compound & symmetry & system & functional & remark & result & experimental value \\
\hline
YCuAg3Zn2 & No. 42 & - & GAM & - & density of electronic states g(E) within roughly 0.4 eV on either side of the Fermi level 0.466 states/eV per atom; excess enthalpy over a mechanical mixture of I4/mmm YCu4Zn2 and I4/mmm YAg4Zn2 16.62 meV per atom & - \\
ZnCd2Se3 & No. 24 & - & Stillinger-Weber (force field) & - & excess enthalpy over a mechanical mixture of P6222 ZnSe and P6222 CdSe 10.92 meV per atom & - \\
CaF2-type PtGa2 & - & -1% strain applied along the [001] axis & hybrid DFT (HSE06) & - & wavenumber of the lowest-lying optical phonon at the Brillouin zone centre (negative if imaginary) 162.8 cm^-1 & - \\
RbLi2InBr4Cl2 & P-1 & - & PET-MAD-S 1.6 (machine-learned potential) & - & polycrystalline transverse sound velocity 1.618 km s⁻¹; Debye temperature ΘD from the average sound velocity 170.9 K & - \\
PtAl4Ge & No. 123 & - & DFT (PBEsol) & - & electrical resistivity at 300 K 22.7 uOhm cm & - \\
tetragonal CaWO4 & - & - & DFT (r2SCAN) & without LO-TO splitting & top zone-centre optical mode 926 cm^-1 & highest zone-centre phonon 912 cm⁻¹ (scheelite, single crystal, Raman, Ag mode) \\
Y2Ag2Se3S & No. 8 & at a pressure of 2 GPa & r²SCAN+D3(BJ) & - & direction-averaged optical dielectric constant 7.014; directionally averaged long-wavelength refractive index 2.648 & - \\
NaSr2InI2Br4 & P1 & - & MACE-MPA-0 (machine-learned potential) & - & E_f -1.74 eV atom⁻¹ & - \\
NbPtAl2 & No. 123 & +0.75% strain applied along the [001] axis & DFT (PBEsol) & - & density of electronic states g(E) within roughly 0.2 eV on either side of the Fermi level 0.456 states/eV per atom; average vF 4.288 10⁵ m/s; strain energy per atom 0.168 meV per atom; σ (uniaxial, tension positive) 0.199 GPa & - \\
Ca2Sn3O8 & No. 12 & -1% strain applied along the [010] axis & DFT (PBEsol) & - & strain energy per atom 0.747 meV per atom; σ (uniaxial, tension positive) -1.734 GPa & - \\
AlIn3NP2As & No. 6 & - & DFT (LDA) & - & volume 21.1 Å3/atom & - \\
InAlO3 & No. 155 & - & PET-MAD-S 1.6+D3(BJ) (machine-learned potential) & - & compression modulus 212 GPa & - \\